First-principles data

Q: What does ωB97M-V//ωB97X-D3(BJ) give for the gas-phase dissociative ionization e⁻ + SiMe2(nPr) → SiMe(nPr)⁺ + CH3 + 2 e⁻ (remark: not checked against measurements)?
A: The thermodynamic threshold (T = 0 K) is 10.04 eV.

Task: estimate the DFT-r2SCAN result for an O atom (bonded to 2 In and 1 Zn; 3.84 Å from the defect) at an O vacancy (charge +2; the missing O was bonded to 2 In and 1 Zn; nearest metals In at 2.2 Å, Zn at 2.5 Å, Ga at 2.9 Å, In at 3.4 Å and Zn at 3.5 Å) in InGaZnO4 (amorphous, quench rate = 3 K/ps) (remark: not checked against measurements; a learned potential made the glass; without the cell's charged background, about 0.2 eV higher per unit of positive charge; with the core hole its sign may differ).
Answer: initial-state chemical shift of the O 1s binding energy from its mean in the defect-free film -0.23 eV and initial-state O 1s core-level shift (CLS) from the same atom's binding energy in the pristine structure -0.09 eV

Task: estimate the DD-PBE0 result for H interstitial in amorphous In-Ga-O (In:Ga = 1:5) (remark: a learned potential made the glass; not checked against measurements; a larger cell would probably lower r2SCAN's barrier at some sites).
Answer: std. dev. over sites of the lowest single-hop barrier, H from metal to hydroxyl, charge -1 0.32 eV

Task: estimate the r²SCAN-D4//ωB97X-D3(BJ) result for the gas-phase dissociative ionization e⁻ + MoCpCl(CO)3 → MoCp(CO)3⁺ + Cl + 2 e⁻ (remark: not checked against measurements).
Answer: thermodynamic threshold (T = 0 K) 10.56 eV

Task: estimate the r²SCAN+rVV10 result for a slab model of the orthorhombic Pca21 ZrO2 (110) surface (free-standing, 8 cation layers) (polar c axis, coverage of 4 H2O per 37 Å² on each face) (remark: not checked against measurements).
Answer: average Bader charge on the cations of cation plane 1, counting inwards from the surface (mean of the two sides) 2.70 e, average Bader charge on the cations of cation plane 2, counting inwards from the surface (mean of the two sides) 2.68 e, average Bader charge on the cations of cation plane 3, counting inwards from the surface (mean of the two sides) 2.68 e and average Bader charge on the cations of cation plane 4, counting inwards from the surface (mean of the two sides) 2.68 e

Q: What does ωB97X-D3(BJ) give for gaseous AlMe2(SH)⁺ (doublet, cation of: dimethyl(sulfanyl)aluminium)?
A: The Hirshfeld partial charge on aluminum is 0.69 e, the Hirshfeld charge per methyl ligand is -0.06 e, the Hirshfeld charge of the sulfanyl group is 0.42 e, the Hirshfeld spin population on the Al atom is 0.03, the Hirshfeld spin density on each methyl ligand is 0.03 and the Hirshfeld spin population on the sulfanyl ligand is 0.92.

Q: What does HISS give for a-InGaZnO (In:Ga:Zn = 4:2:3) with one O atom replaced by N (site: O, original bonds: O–In 2.05 Å, O–In 2.10 Å, O–In 2.11 Å) (remark: a learned potential made the glass; not checked against measurements, and a related check on crystals missed; a single hole may be bound too weakly; one site in one model)?
A: The (+/0) defect level below the bottom of the conduction band is 1.75 eV, the (0/−) defect level below the bottom of the conduction band is 0.25 eV, the (+/0) defect level above the top of the valence band is 1.57 eV and the (0/−) defect level above the top of the valence band is 3.07 eV.

Task: estimate the TASK result for an O vacancy near the interface of nitrided SiO2 on the polar faces of 4H-SiC (0.9 Å into the amorphous SiO2 from interface 1, the Si face, (0001), of 4H-SiC against nitrided SiO2) (remark: one site in one model; one charge is only metastable; the same calculation in HSE06 missed its lab check).
Answer: trap energy ET − EV for the +2/+1 transition, with EV of 4H-SiC -0.06 eV, trap energy ET − EV for the +2/0 transition, with EV of 4H-SiC -0.24 eV and trap energy ET − EV for the +1/0 transition, with EV of 4H-SiC -0.41 eV

Task: estimate the optB88-vdW//rev-vdW-DF2 result for H loss from CH3CH2CH* to give CH3CH2C* and H* on Si-terminated C49-TiSi2(021) (a axis shortest, b axis longest) (remark: not checked against measurements).
Answer: ΔrE for separately adsorbed species -0.26 eV

Q: What does DFT-r2SCAN give for cubic W [Im-3m] (under (001)[100] shear, all other stress components relaxed) (remark: this method missed its lab check)?
A: The theoretical strength in shear τth (first local maximum of the Cauchy stress) is 30.3 GPa and the theoretical strength as a fraction of the shear modulus (τth/μ) is 0.192.

Task: estimate the DFT (LDA) result for column-ordered Sc-substituted AlN (41.7% of cations, whole columns along c) in the layered hexagonal structure with the buckling fixed at zero (variable-cell relaxation to zero stress, Al28Sc20N48 supercell).
Answer: lattice parameter a 3.427 angstrom and lattice parameter c 4.297 angstrom

Q: What does r²SCAN+rVV10 give for a single Y adatom on suspended graphene containing a triple vacancy (landing site, 69 atoms in the sheet supercell)?
A: The electron work function at the surface on the atom's side is 3.71 eV.

Task: estimate the r²SCAN+rVV10 result for La on the Hf sublattice paired with a missing O atom at the 180° ferroelectric domain wall on (010) in polar orthorhombic (Pca2₁) Hf0.5Zr0.5O2 (charge state +1, 3-fold O site, defect positions (0, 0, 0) and (-0.25, -0.25, 0.25) in the cell of the nonpolar parent phase, alternating cation layers along c, tetragonal pattern and polar-layer registry preserved, 1 defect/53 Å² of wall, O atoms stay in their cation tetrahedra as the wall advances) (remark: not checked against measurements).
Answer: Eb of the pristine domain wall (same wall area) 0.141 eV

Task: estimate the scalar-relativistic LDA result for a free pair of neutral yttrium and cesium atoms (lowest state found, E(AB) − E(A) − E(B)) (remark: not checked against measurements).
Answer: interaction energy at a separation of 0.8 Å 624.6 eV, interaction energy at a separation of 0.9 Å 403.5 eV, interaction energy at a separation of 1 Å 272.2 eV, interaction energy at a separation of 1.1 Å 187.7 eV, interaction energy at a separation of 1.2 Å 130.4 eV and interaction energy at a separation of 1.3 Å 92.22 eV

Q: What does B2GP-PLYP-D3(BJ)//ωB97X-D3(BJ) give for gaseous CuH (name: copper monohydride) (remark: not checked against measurements)?
A: The vertical ionization potential is 9.98 eV, the adiabatic ionization energy is 9.99 eV, the EA (vertical) is 0.35 eV, the adiabatic electron affinity EA_ad is 0.36 eV and the vertical detachment energy (VDE) of the anion is 0.42 eV.

Task: estimate the B3LYP-D4/C-PCM result for the first intermediate in the aqueous cleavage of the Si-O bond of Si(OH)3-OB(OH)2 (a cluster model of borosilicate glass) by water (3 further explicit waters, in pure water, associative path; at this point: adduct).
Answer: Si–O_LG distance (LG: leaving group) 1.717 angstrom

Q: What does optB88-vdW//rev-vdW-DF2 give for O(ads) on Mo(110) predosed with O to 4.6 atoms per nm² (A = 1.75 nm²) (remark: the same calculation in rev-vdW-DF2 missed its lab check on clean surfaces; the clean surface's cell may differ in width)?
A: The adsorption energy relative to that on the clean surface (positive = destabilized) is 0.19 eV.

Q: What does DFT-HSE06 give for Ga_{Hf} in zircon-type HfSiO4 (chemical potentials referenced to the elemental phases) (remark: a hybrid suits this metal reservoir poorly; not checked against measurements)?
A: The formation energy with the Fermi level at midgap is 6.83 eV, the equilibrium charge state for a mid-gap Fermi level is -1 e, the defect formation energy of the +1 charge state for EF at the valence band edge is 8.65 eV, the defect formation energy of the -1 charge state for EF at the valence band edge is 10.44 eV, the defect formation energy of the -2 charge state for EF at the valence band edge is 16.75 eV and the defect formation energy of the -3 charge state for EF at the valence band edge is 23.11 eV.

Q: What does B2GP-PLYP-D3(BJ)//ωB97X-D3(BJ) give for the Cl⁻ + GeCl·THF channel in gas-phase DEA to the adduct GeCl2·THF (thf: tetrahydrofuran) (remark: not checked against measurements)?
A: The thermodynamic threshold (T = 0 K) is 0.62 eV.

Q: What does r²SCAN+rVV10 give for silicon-doped, cation-deficient GaN, hexagonal BN-like polymorph with planarity enforced, 18.8% dopant and 6.25% compensating vacancies on cation sites (0 GPa, Ga36Si9N48 quasirandom supercell, single configuration)?
A: The volume per cation site is 21.20 Å3 and the lattice parameter ratio c/a is 1.450.

Task: estimate the r²SCAN+rVV10 result for the reaction Br(g) → Br(surface) on Br/Cu(110) with 1.4 Br atoms nm⁻² adsorbed on the originally clean surface (cell area 0.72 nm²) (remark: this method missed its lab check).
Answer: coverage-averaged reaction energy, 0 → this coverage -3.52 eV

Task: estimate the ωB97X-D3(BJ) result for gaseous Y(tBu)Cl2⁺ (doublet, cation of: (tert-butyl)dichloroyttrium).
Answer: zero-point vibrational energy 3.288 eV

Task: estimate the DFT (LDA) result for polar o-Hf0.5Zr0.5O2 with 6.25% of the cations replaced by Ti ((001)-oriented film at +2% epitaxial strain, biaxial, one Hf15Zr15Ti2O64 special quasirandom structure, uniform switching through the Pbcm phase, oxygen ions passing through the cation planes) (remark: the same calculation in r2SCAN+rVV10 missed its lab check; real films switch at far lower fields).
Answer: intrinsic coercive field from max. dE/dP along the path, forward switching 14.6 MV/cm and Ec,int from the path's maximum slope, backward direction 14.7 MV/cm

Q: What does transition-state theory on r²SCAN+rVV10 give for the reaction Ge2H6(g) → GeH3* + GeH3* (dissociative adsorption; GeH3 goes to the Ge atom and GeH3 to the Si atom) at neighbouring atoms of two dimers in one row (bare Si and bare Ge) on otherwise H-saturated Si(001)(2×1) (surface supercell of 2.36 nm²) (remark: this method missed its lab check on barriers)?
A: The log10 of the reaction rate per free site in s⁻¹ from the gas at 1 Torr and 400 °C is 0.7, the log10 of the reaction rate per free site in s⁻¹ from the gas at 1 Torr and 600 °C is 0.9, the log10 of the reaction rate per free site in s⁻¹ from the gas at 1 Torr and 800 °C is 1.1, the log10 of the reaction rate per free site in s⁻¹ from the gas at 1 Torr and 1000 °C is 1.2, the common logarithm of the rate constant in s⁻¹ for the adsorbed reactant to cross the barrier at 400 °C is 8.0 and the common logarithm of the rate constant in s⁻¹ for the adsorbed reactant to cross the barrier at 600 °C is 9.0.